Calculated properties

A Ga atom (bonded to 5 O; to 4 O without the defect; 3.36 Å from the defect) at an O vacancy holding two H (charge 0; as two H on metals; the missing O was bonded to 2 In and 1 Zn; nearest metals Zn at 2.0 Å, In at 2.1 Å, Zn at 2.9 Å, In at 3.1 Å and Zn at 3.4 Å) in amorphous In-Ga-Zn oxide (In:Ga:Zn = 2:1:2) was studied in HSE06 on r2SCAN geometries (remark: such values missed their lab check; a learned potential made the glass; includes a lasting rearrangement of the glass), where its C_Q (e²qQ/h) of ⁷¹Ga equals -13.2 MHz.
Within LAK on r2SCAN geometries, a Ga atom (bonded to 5 O; 2.57 Å from the defect) at interstitial H (charge -1; as a hydroxyl; nearest metals Ga at 2.6 Å, Ga at 2.6 Å, Ga at 2.8 Å, Ga at 2.8 Å and In at 3.0 Å) in amorphous In-Ga oxide (In:Ga = 1:5) (remark: such values missed their lab check; a learned potential made the glass; the structure isn't a minimum in HSE06; metals trap two of the electrons, and in HSE06 such forms are almost never as stable as charge +1; includes a lasting rearrangement of the glass) is found to have a C_Q (e²qQ/h) of ⁷¹Ga of 16.3 MHz.
Within r²SCAN, a Ga atom (bonded to 4 O at 1.85 to 1.96 Å) in amorphous In-Ga mixed oxide with a molar In-to-Ga ratio of 2:1 (defect-free, quenched sample 8) (remark: such values missed their lab check; a learned potential made the glass) is found to have a C_Q (e²qQ/h) of ⁷¹Ga of 17.2 MHz and an asymmetry η$_{Q}$ of the quadrupole coupling tensor of 0.78.
Within HSE06 on r2SCAN geometries, a Ga atom (bonded to 5 O; to 4 O without the defect; 3.41 Å from the defect) at interstitial H (charge -1; as a hydroxyl; nearest metals Zn at 2.4 Å, Ga at 2.5 Å, Ga at 2.5 Å, Ga at 2.6 Å and Zn at 3.3 Å) in amorphous indium gallium zinc oxide with an atomic ratio of In:Ga:Zn = 2:1:3 (remark: such values missed their lab check; a learned potential made the glass; metals trap two of the electrons, and in HSE06 such forms are almost never as stable as charge +1; includes a lasting rearrangement of the glass) is found to have a C_Q (e²qQ/h) of ⁷¹Ga of 16.4 MHz.
Within r²SCAN, a Ga atom (bonded to 4 O; to 5 O without the defect; 3.66 Å from the defect) at an O vacancy (charge 0; the missing O was bonded to 3 Ga; nearest metals Ga at 1.4 Å, Ga at 1.7 Å, Ga at 2.0 Å, Ga at 3.3 Å and Ga at 3.7 Å) in amorphous indium gallium zinc oxide with an atomic ratio of In:Ga:Zn = 1:4:1 (remark: such values missed their lab check; a learned potential made the glass; includes a lasting rearrangement of the glass) is found to have a C_Q (e²qQ/h) of ⁷¹Ga of 15.8 MHz and an asymmetry η$_{Q}$ of the quadrupole coupling tensor of 0.56.
A Ga atom (bonded to 5 O; 3.16 Å from the defect) at interstitial H (charge -1; as H on metal; nearest metals Ga at 1.6 Å, Ga at 2.8 Å, Ga at 2.9 Å, Ga at 3.0 Å and Ga at 3.2 Å) in a-Ga$_{2}$O$_{3}$ was studied in LAK on r2SCAN geometries (remark: such values missed their lab check; a learned potential made the glass; usually not the lowest form at this charge), where its C_Q (e²qQ/h) of ⁷¹Ga equals -6.3 MHz.
Within r²SCAN, a Ga atom (bonded to 4 O; 2.10 Å from the defect) at an O vacancy (charge +2; the missing O was bonded to 1 Ga and 3 Zn; nearest metals Ga at 2.1 Å, Zn at 2.3 Å, Zn at 2.4 Å, Zn at 2.5 Å and Zn at 3.2 Å) in amorphous Ga-Zn mixed oxide with a molar Ga-to-Zn ratio of 1:2 (remark: such values missed their lab check; a learned potential made the glass) is found to have a C_Q (e²qQ/h) of ⁷¹Ga of 29.4 MHz and an asymmetry η$_{Q}$ of the quadrupole coupling tensor of 0.84.
Within LAK on r2SCAN geometries, a Ga atom (neighbours O at 1.84, 1.86, 1.97 and 2.06 Å; H at 1.66 Å; nearest metal In at 3.20 Å; 1.66 Å from the defect) at an O vacancy with one H 3.9 Å away (charge -1; as H on metal; the missing O was bonded to 1 In, 2 Ga and 1 Zn; the metals nearest to the vacant site are Ga at 1.8 Å, In at 2.0 Å, In at 2.2 Å, Zn at 2.5 Å and In at 3.2 Å) in amorphous indium gallium zinc oxide with an atomic ratio of In:Ga:Zn = 1:2:1 (remark: such values missed their lab check; a learned potential made the glass; the structure isn't a minimum in HSE06; metals trap two of the electrons, and in HSE06 such forms are almost never as stable as charge +1; the sign means little, as η is near 1) is found to have a C_Q (e²qQ/h) of ⁷¹Ga of 19.4 MHz and an asymmetry η$_{Q}$ of the quadrupole coupling tensor of 0.90.
A Ga atom (bonded to 4 O; 3.95 Å from the defect) at an O vacancy (charge 0; the missing O was bonded to 1 Ga and 3 Zn; nearest metals Ga at 1.4 Å, Zn at 1.7 Å, Zn at 2.0 Å, Zn at 2.3 Å and Zn at 3.4 Å) in amorphous Ga-Zn oxide (Ga:Zn = 1:5) was studied in HSE06 on r2SCAN geometries (remark: such values missed their lab check; a learned potential made the glass), where its C_Q (e²qQ/h) of ⁷¹Ga equals 15.6 MHz.
A Ga atom (bonded to 4 O; 3.61 Å from the defect) at an O vacancy holding one H (charge +1; as H on metal; the missing O was bonded to 2 Ga and 1 Zn; nearest metals Zn at 1.9 Å, Ga at 2.0 Å, Ga at 3.1 Å, Zn at 3.3 Å and Zn at 3.5 Å) in amorphous Ga-Zn mixed oxide with a molar Ga-to-Zn ratio of 1:1 was studied in r²SCAN (remark: such values missed their lab check; a learned potential made the glass; the sign means little, as η is near 1), where its C_Q (e²qQ/h) of ⁷¹Ga equals 12.4 MHz and its asymmetry η$_{Q}$ of the quadrupole coupling tensor equals 0.90.
A Ga atom (bonded to 4 O; 3.14 Å from the defect) at an O vacancy holding one H (charge +1; as H on metal; the missing O was bonded to 2 In and 1 Ga; nearest metals Ga at 1.9 Å, In at 2.7 Å, Ga at 3.0 Å, Ga at 3.2 Å and In at 3.2 Å) in amorphous In-Ga mixed oxide with a molar In-to-Ga ratio of 1:2 was studied in LAK on r2SCAN geometries (remark: such values missed their lab check; a learned potential made the glass; the sign means little, as η is near 1), where its C_Q (e²qQ/h) of ⁷¹Ga equals -13.4 MHz.
Within r²SCAN, a Ga atom (with a share of the trapped electrons; neighbours O at 1.92, 1.93 and 1.99 Å; nearest metal Ga at 2.53 Å; 1.47 Å from the defect) at an O vacancy (charge 0; the missing O was bonded to 3 Ga; nearest metals Ga at 1.5 Å, Ga at 1.6 Å, Ga at 2.3 Å, Ga at 3.4 Å and Ga at 3.4 Å) in amorphous Ga-Zn oxide (Ga:Zn = 5:1) (remark: such values missed their lab check; a learned potential made the glass) is found to have a C_Q (e²qQ/h) of ⁷¹Ga of 26.7 MHz and an asymmetry η$_{Q}$ of the quadrupole coupling tensor of 0.76.
A Ga atom (bonded to 4 O; 2.75 Å from the defect) at interstitial H (charge -1; as H on metal; nearest metals In at 1.8 Å, In at 2.3 Å, Ga at 2.4 Å, Ga at 2.7 Å and Ga at 3.1 Å) in amorphous indium gallium zinc oxide with an atomic ratio of In:Ga:Zn = 1:3:2 was studied in HSE06 on r2SCAN geometries (remark: such values missed their lab check; a learned potential made the glass; usually not the lowest form at this charge; includes a lasting rearrangement of the glass), where its C_Q (e²qQ/h) of ⁷¹Ga equals -18.3 MHz.
A Ga atom (bonded to 4 O; 3.13 Å from the defect) at interstitial H (charge -1; as a hydroxyl; nearest metals Ga at 2.5 Å, In at 2.7 Å, Ga at 2.9 Å, In at 2.9 Å and Ga at 3.1 Å) in amorphous indium gallium zinc oxide with an atomic ratio of In:Ga:Zn = 2:3:1 was studied in HSE06 on r2SCAN geometries (remark: such values missed their lab check; a learned potential made the glass; metals trap two of the electrons, and in HSE06 such forms are almost never as stable as charge +1), where its C_Q (e²qQ/h) of ⁷¹Ga equals 20.8 MHz.
A Ga atom (bonded to 4 O; 3.52 Å from the defect) at an O vacancy holding one H (charge -1; as H on metal; the missing O was bonded to 3 Ga; nearest metals Ga at 1.7 Å, Ga at 1.8 Å, Ga at 2.2 Å, Zn at 2.9 Å and Ga at 3.1 Å) in amorphous Ga-Zn mixed oxide with a molar Ga-to-Zn ratio of 2:1 was studied in HSE06 on r2SCAN geometries (remark: such values missed their lab check; a learned potential made the glass; metals trap two of the electrons), where its C_Q (e²qQ/h) of ⁷¹Ga equals 14.4 MHz.
Within LAK on r2SCAN geometries, a Ga atom (bonded to 4 O; 3.96 Å from the defect) at an O vacancy with one H 2.4 Å away (charge -1; as H on metal; the missing O was bonded to 2 In, 1 Ga and 1 Zn; the metals nearest to the vacant site are In at 1.7 Å, Ga at 1.9 Å, Zn at 2.3 Å, In at 2.6 Å and Zn at 3.4 Å) in amorphous indium gallium zinc oxide with an atomic ratio of In:Ga:Zn = 1:3:6 (remark: such values missed their lab check; a learned potential made the glass; it may ionize in a larger cell; metals trap two of the electrons, and in HSE06 such forms are almost never as stable as charge +1) is found to have a C_Q (e²qQ/h) of ⁷¹Ga of -25.7 MHz.
A Ga atom (bonded to 5 O; 2.42 Å from the defect) at an O vacancy (charge +2; the missing O was bonded to 2 In, 1 Ga and 1 Zn; nearest metals In at 2.1 Å, Ga at 2.4 Å, In at 2.7 Å, Zn at 2.7 Å and In at 3.5 Å) in amorphous indium gallium zinc oxide with an atomic ratio of In:Ga:Zn = 2:1:1 was studied in LAK on r2SCAN geometries (remark: such values missed their lab check; a learned potential made the glass), where its C_Q (e²qQ/h) of ⁷¹Ga equals -20.6 MHz.
Within HSE06 on r2SCAN geometries, a Ga atom (bonded to 4 O at 1.79 to 1.89 Å) (the lower in coupling of 2 such) in amorphous In-Ga mixed oxide with a molar In-to-Ga ratio of 1:1 (defect-free, quenched sample 5) (remark: such values missed their lab check; a learned potential made the glass) is found to have a C_Q (e²qQ/h) of ⁷¹Ga of -21.6 MHz.
A Ga atom (bonded to 4 O at 1.82 to 1.87 Å) in amorphous indium gallium zinc oxide with an atomic ratio of In:Ga:Zn = 5:1:6 (defect-free, quenched sample 7) was studied in HSE06 on r2SCAN geometries (remark: such values missed their lab check; a learned potential made the glass), where its C_Q (e²qQ/h) of ⁷¹Ga equals -6.6 MHz.
Within r²SCAN, a Ga atom (bonded to 4 O; to 5 O without the defect; 3.98 Å from the defect) at interstitial H (charge -1; as H on metal; nearest metals Ga at 1.8 Å, In at 1.9 Å, Zn at 3.0 Å, In at 3.4 Å and In at 3.4 Å) in amorphous In-Ga-Zn oxide (In:Ga:Zn = 3:1:1) (remark: such values missed their lab check; a learned potential made the glass; usually not the lowest form at this charge) is found to have a C_Q (e²qQ/h) of ⁷¹Ga of -13.5 MHz and an asymmetry η$_{Q}$ of the quadrupole coupling tensor of 0.25.
Within LAK on r2SCAN geometries, a Ga atom (bonded to 4 O; 3.25 Å from the defect) at an O vacancy holding one H (charge -1; as H on metal; the missing O was bonded to 1 In, 1 Ga and 1 Zn; nearest metals Zn at 1.9 Å, Ga at 1.9 Å, In at 2.2 Å, Ga at 3.2 Å and In at 3.7 Å) in amorphous indium gallium zinc oxide with an atomic ratio of In:Ga:Zn = 3:2:1 (remark: such values missed their lab check; a learned potential made the glass; metals trap two of the electrons, and in HSE06 such forms are almost never as stable as charge +1; the sign means little, as η is near 1) is found to have a C_Q (e²qQ/h) of ⁷¹Ga of 19.5 MHz.